First-principles data

Within ωB97X-D3(BJ), the product complex (PC) for the ligand exchange NiCl₂(g) + Al(C₂H₅)₃(g) → Ni(C₂H₅)Cl(g) + Al(C₂H₅)₂Cl(g) (triplet state) is found to have a r_Al–Cl (bond formed during the reaction) of 2.29 Å and a Mayer bond order of the new Al–Cl bond made by the reaction of 0.61.
Within DD-PBE0 on HSE06 geometries, the Fe_Ga–P_N pair in gallium nitride (GaN) (charge 0, spin 5/2, about C3v symmetry, nucleus: P with 3 Ga at 2.22 Å and 1 Fe at 2.25 Å, part of the defect, 2.25 Å from the atom with the most spin) is found to have a net unpaired spin inside the atomic Voronoi polyhedron of 0.191 electrons.
Within B3LYP-D4/C-PCM, the second intermediate in the aqueous cleavage of the Si-O bond of Si-OH at a corner of the cage Si4O6, whose other corners bear H (a cluster model of SiO2) by acid hydrolysis with H3O⁺ (3 further explicit waters, etchant at 1 mol/L, associative path; at this point: adduct) is found to have a silicon–oxygen separation along the bond to the leaving group of 1.887 Å.
Within r²SCAN ΔSCF on r²SCAN+rVV10 geometries, an In atom (in C2H6In; bonded to 2 C, and to 2 O of the surface) of the adsorbed product of the step O-H* + InMe3 → O-InMe2* + CH4 on hydroxylated (111)-oriented slab of bixbyite In₂O₃ with 3.4 bridged OH groups per nm² (coverage 0.56 × 10¹⁴ cm⁻²) (remark: its lab check passed, but had no case like this; the product may have lower forms) is found to have an In 3d5/2 core-level shift with respect to the substrate line of 0.51 eV, an initial-state part of BE(In 3d5/2) − BE(substrate In 3d5/2) of 0.24 eV and a final-state term of ΔEB(In 3d5/2) relative to the substrate peak of 0.27 eV.
Within HSE, near-interface Al_Zr in an a-ZrO₂/a-Al₂O₃ stack (0.7 Å deep in the a-ZrO₂ layer measured from interface 1, bonded to 7 O) (remark: one site in one model) is found to have a net spin polarization N↑ − N↓ in charge state 0 of 1 μ_B, a shortest bond length of the Al atom, to O, charge state 0 of 1.779 Å, an IAO charge on the aluminum atom (q = 0) of 1.23 e and a largest Hirshfeld atomic magnetic moment, on O, in charge state 0 of 0.67 μ_B.
Os migration by the vacancy mechanism in HfC (Fm-3m) (on Hf's site, paired with a vacancy of Hf, rich limits set by the pure elements or spontaneous vacancies, ignoring other compounds) was studied in optB86b-vdW on r²SCAN geometries (remark: the same calculation in r2SCAN missed its lab check; a lower path may be missing; diffusion in real samples may be far faster), where its activation energy for diffusion including vacancy formation in the hafnium-rich limit equals 12.18 eV and its activation energy for diffusion including vacancy formation in the carbon-rich limit equals 10.76 eV.
Within DFT-LDA, the polar Pca2₁ phase of ZrO₂ with 6.25 cat.% Sr and 12.5 cat.% Nb (stress-free, one Zr₂₆Nb₄Sr₂O₆₄ SQS, homogeneous ferroelectric reversal, oxygen shifting across the cation planes via the Pbcm phase) (remark: not checked against measurements) is found to have a switching barrier Eb of 114.9 meV per formula unit, an energy difference between the reversed and initial states at fixed dopant positions of 1.5 meV per formula unit and a Psp (half the switching charge along c) of 71.8 μC/cm².
Within rev-vdW-DF2, the band of the bend of OH bonded to Si (mixed with the Si-O stretch of OH bonded to Si; the lower in wavenumber of 2 such; one mode per cell) at the reacting site before the step O-HfCl3* + iPrOH → O-HfCl2(OiPr)* + HCl (earlier: HfCl4 binds at O-H and loses Cl as HCl) on SiO₂(101) (α-cristobalite, 4.9 single silanols/nm²) (1.6 nm² surface cell) (remark: such values missed their lab check in r2SCAN+rVV10) is found to have a ν̃_harm of 858 1/cm.
The band of the Ge-H stretch of GeH bonded to three Si (one mode per cell) at the reacting site after the step O-H* + MoO2Cl2 → O-MoO2Cl* + HCl on Si₀.₅Ge₀.₅(100) surface with OH on the dimer Si and H on the dimer Ge, in a zigzag pattern along each row (1.2 nm² surface cell) was studied in GGA-PBEsol (remark: one random arrangement of the alloy; the product may have lower forms), where its ν̃_harm equals 2032 1/cm.
Within DD-r²SCAN, the point defect Ga_Sn in rutile SnO₂ (P4₂/mnm, no. 136) (overall spin moment 1 μB when the defect charge is 0, 0 μB when it is -1) (remark: such values missed their lab check) is found to have a FWHM at 0 K of the luminescence from electron capture by a centre of charge 0 of 0.54 eV.
Within ωB97X-D3(BJ), the exchange reaction ScCl₃(g) + GeH₄(g) → ScHCl₂(g) + GeH₃Cl(g) is found to have a ΔrS(298 K, 1 bar) of 25.7 J/(mol K) and a zero-point vibrational energy contribution to the heat of reaction of -3.6 kJ mol⁻¹.
Within PBE0-D3(BJ)/SMD//B3LYP-D4, Si-Si bond cleavage in SiF₃-SiH₂F (a cluster model of silicon) by HF in aqueous solution (associative attack at 1 molar etchant, with 3 more water molecules included explicitly) (remark: this method missed its lab check) is found to have an overall free-energy barrier ΔG‡ (25 °C, largest climb from the reactants or any earlier minimum, even an off-pathway one) of 106.1 kJ mol⁻¹ and a log10 of the pseudo-first-order Eyring rate constant per bond in s⁻¹ at 25 °C and 1 mol/L etchant of -5.8.
A Zn atom (neighbours O at 2.01, 2.08, 2.11, 2.13, 2.18 and 2.43 Å; nearest metal Ga at 2.77 Å; 3.75 Å from the defect) at an O vacancy (charge +2; the missing O was bonded to 3 In; nearest metals In at 2.5 Å, In at 2.6 Å, In at 3.0 Å, Zn at 3.2 Å and Zn at 3.4 Å) in amorphous In-Ga-Zn oxide (In:Ga:Zn = 3:1:2) was studied in LAK ΔSCF on r²SCAN geometries (remark: not checked against measurements; a learned potential made the glass; without the cell's charged background, about 0.2 eV higher per unit of positive charge), where its ΔEB(Zn 2p) with respect to the pristine-film Zn average equals -0.03 eV.
Within ωB97M-V/SMD//B3LYP-D4 with no outer waters, the reaction [In(H₂O)₆]³⁺ + C₆H₁₈N₄ ⇌ [In(C₆H₁₈N₄)(H₂O)₂]³⁺ + 4 H₂O in aqueous solution (ligand, in any protonation state: triethylenetetramine) (remark: this method missed its lab check; the method's mean absolute error on like measurements is 9.3 log units) is found to have a log K for binding at 25 °C of 33.6 and a standard-state reaction Gibbs free energy (25 °C) of -191.7 kJ mol⁻¹.
Within RPBE on r²SCAN+rVV10 geometries, FE HfO₂(111) (Pca2_1) between (111)-oriented vanadium plates with no voltage across them (ferroelectric thickness 6 cation layers, mismatch strain applied to the bcc V metal, abrupt junctions, one domain, P referred to centrosymmetric cubic fluorite) (remark: the same calculation in r2SCAN+rVV10 missed its lab check; an electrode reconstructed; includes any change in the interface's bonding) is found to have a change in electron Schottky barrier height on polarization reversal (P away from minus toward the electrode) of -0.16 eV.
Within r²SCAN, an O atom (bonded to 2 In and 1 Ga at 1.82 to 2.16 Å) in amorphous multicomponent oxide with In, Ga and Zn cations in a mole ratio of 10:1:1 (defect-free quenched configuration #5) (remark: such values missed their lab check; a learned potential made the glass) is found to have a C_Q(¹⁷O) of 5.14 MHz and a quadrupolar asymmetry of 0.28.
a V_O–H complex near the m-HfO₂(001)/a-SiO₂ interface (0.6 Å into the a-SiO₂ from interface 1) was studied in HSE (remark: one site in one model; the passivant doesn't stay bonded at the defect), where its net spin polarization N↑ − N↓ in charge state +2 equals 1 μ_B, its shortest bond length of the H atom, to O, charge state +2 equals 0.965 Å, its IAO charge on the hydrogen atom (q = +2) equals 0.43 e and its largest Hirshfeld atomic magnetic moment, on Hf, in charge state +2 equals 0.36 μ_B.
the gas-phase protolysis Co(Me-amd)2 + HCl → Co(Me-amd)Cl + HMe-amd (HMe-amd: N,N'-dimethylacetamidine, Me-amd: N,N'-dimethylacetamidinate) was studied in PBE0-D3(BJ)//ωB97X-D3(BJ) (remark: the same calculation in ωB97M-V missed its lab check on transition metals' reaction enthalpies), where its enthalpy of reaction at 298 K equals -38.6 kJ mol⁻¹.
Within rev-vdW-DF2, the reaction cyclo[CH(SiI)CHCHCHCH]* → cyclo[CH(Si)CHCHCHCH]* + I* on Si-terminated HfSi(210) (axes b < c < a) is found to have a dTS(I-Si), breaking bond of 3.81 Å, a magnitude of the TS imaginary frequency with the slab atoms held fixed of 28 1/cm, a net adsorbate charge at the transition state from Bader analysis of -0.84 e and a change in forward activation energy on including zero-point energy of -0.01 eV.
A Ga atom (bonded to 5 O; to 4 O without the defect; 2.65 Å from the defect) at interstitial H (charge +1; as a hydroxyl; nearest metals Ga at 2.6 Å, In at 2.7 Å, In at 2.7 Å, Ga at 3.0 Å and Zn at 3.4 Å) in non-crystalline InGaZnO₄ was studied in r²SCAN (remark: not checked against measurements; a learned potential made the glass; includes a lasting rearrangement of the glass; without the cell's charged background, about 0.2 eV higher per unit of positive charge; with the core hole its sign may differ), where its initial-state ΔBE(Ga 1s) vs. the Ga mean in the defect-free film equals -0.23 eV and its initial-state ΔBE(Ga 1s) vs. the same atom without the defect equals 0.03 eV.
the reaction Ir(MeCp)(cod)* → Ir(cyclo[CCH2CH2CHCHCH2CH2CH])(MeCp)* + H* on Ir(211) precovered with 5.5 H per nm² (1.82 nm² cell, cod: 1,5-cyclooctadiene) was studied in r²SCAN+rVV10//rev-vdW-DF2 (remark: the same calculation in rev-vdW-DF2 missed its lab check on clean surfaces' barriers; an adsorbate's ring lies on the surface, and has nearly left its metal; the barrier may be far too high, as the path may not begin at the reactant's lowest pose), where its energy barrier for the surface reaction from the adsorbed initial state equals 0.51 eV.
Within r²SCAN on r²SCAN+rVV10 geometries, 2H-MoSe₂:Br (P63/mmc, [Br] = 6.7×10²⁰ cm⁻³, 2.08% of Se sites) (layered bulk crystal, periodic neutral dopants, pristine r2SCAN+rVV10 cell, no SOC) (remark: the same calculation in HSE06 missed its lab check) is found to have an electron effective mass from the plasma frequency (undoped host, rigid bands, same n) of 0.677 m₀ and an unscreened plasma energy of the undoped host in the rigid-band approximation at the same electron concentration of 1.17 eV.
Within HSE06 on r²SCAN+rVV10 geometries, a slab model of the tetragonal ZrO₂ (001) surface (P42/nmc, free-standing, 6 cation layers) (top and bottom surfaces each with 2 NH₃ added per 26 Å², Miller indices of the 3.6 × 3.6 × 5.2 Å cell) (remark: not checked against measurements; the bare film is only metastable; it may have no barrier to the lower form; only metastable) is found to have an adsorption energy per NH₃ relative to the bare film (negative if favorable) of -0.646 eV.
Within r²SCAN, S bound to the Ru vacancy in ruthenium oxide (RuO₂) (P4₂/mnm, no. 136) (S at a site neighboring 3 O) (remark: run without spin, though r2SCAN would give the crystal moments) is found to have a q_Bader(S) of 2.47 e and a V_Bader(S) of 8.0 Å³.
a HfSSe (Se-Hf-S from the bottom) on HfS₂ bilayer in AbC BcA stacking (stacking listed bottom to top, anions in uppercase, layers strained to a common in-plane lattice constant) was studied in DFT-LDA (remark: not checked against measurements), where its valence band maximum with respect to the top-surface vacuum level equals -5.705 eV and its EC − E_vac,top equals -5.433 eV.
An O atom (bonded to 2 Ga and 1 Zn; 3.47 Å from the defect) at interstitial H (charge -1; as H on metal; nearest metals Zn at 1.7 Å, Zn at 1.7 Å, Ga at 3.1 Å, Ga at 3.2 Å and Ga at 3.4 Å) in amorphous Ga-Zn-O with Ga:Zn = 1:1 was studied in r²SCAN (remark: such values missed their lab check; a learned potential made the glass; usually not the lowest form at this charge), where its C_Q(¹⁷O) equals 4.16 MHz and its quadrupolar asymmetry equals 0.26.
Within HSE06//r²SCAN+rVV10, a single antimony adatom on the chlorine-terminated (111) surface of silicon (one chlorine atom per top-layer atom) (remark: the same calculation in r2SCAN+rVV10 missed its lab check on barriers; a barrier under about 0.01 eV isn't resolved; the adatom is metastable, as it's lower once it enters or rearranges the surface) is found to have an adatom migration barrier for hopping in the most favorable direction of 0.004 eV.
the reaction Al(CH₃CH(CH₂)CH₃)3* → Al(CH₃CH(CH₂)CH₃)2* + CH₃CH(CH₂)CH₃* on Al-terminated Ni₂Al₃(10-11) was studied in RPBE//rev-vdW-DF2, where its saddle-point energy with respect to the gaseous reactant equals 0.30 eV.
Within r²SCAN, phosphorus interstitial migration in Ni-Al compound Ni₃Al (Pm-3m, no. 221) (P kicks out Ni and takes its lattice site en route) (remark: not checked against measurements; run without spin, though r2SCAN would give the crystal moments) is found to have a 3D migration energy barrier Em without zero-point correction of 1.74 eV and a ZPE-corrected migration barrier for 3D diffusion of 1.69 eV.
aqueous-phase [Zr(C₃H₆NO₃)(OH)₃(H₂O)] (distorted octahedral, singlet, ligand bound by 1 amine N and 1 carboxyl O, protonated at alcohol O; ligand, in any protonation state: L-serinate) was studied in ωB97M-V/SMD//B3LYP-D4 with no outer waters, where its highest occupied orbital eigenvalue εH equals -10.235 eV, its LUMO energy (may be a diffuse state) equals 0.674 eV, its gas-to-solution transfer energy (continuum solvent model) equals -194.3 kJ mol⁻¹ and its electric dipole moment equals 15.62 D.
An O atom (bonded to H and P; donating an H bond to O; one of 2 alike) of intact adsorbed BuPO3H2 on (2×2)-O_hcp/Ru(0001) at θ_O = 0.25 (coverage 0.57 × 10¹⁴ cm⁻²) was studied in r²SCAN ΔSCF on r²SCAN+rVV10 geometries (remark: not checked against measurements), where its core-level O 1s binding-energy shift (relative to O bonded to H and P in gaseous BuPO3H2, after adding the adsorbate-free surface's work function) equals -1.53 eV, its initial-state part of the O 1s shift (relative to O bonded to H and P in gaseous BuPO3H2, after adding the adsorbate-free surface's work function) equals 0.55 eV and its final-state (screening) part of the O 1s shift (relative to O bonded to H and P in gaseous BuPO3H2, after adding the adsorbate-free surface's work function) equals -2.08 eV.
The etch step (*Ge)2(*GeH)Ge(OH) + H2O(g) + NH3(g) → (*Ge)2Ge(OH)2 + *GeH2 + NH3(g) (H2O breaking the Ge-Ge dimer bond, with NH3 as the proton's relay) on Ge(100)-(2×1), with one H on each dimer atom (1.28 nm² cell) was studied in HSE06-D3(BJ)//r²SCAN+rVV10 (remark: not checked against measurements; other bonds change too), where its energy of the separated products relative to the separated reactants equals -0.15 eV, its reaction energy ΔEr (free reactants to adsorbed products, desorption excluded) equals -0.65 eV and its E_des of the gaseous product equals 0.50 eV.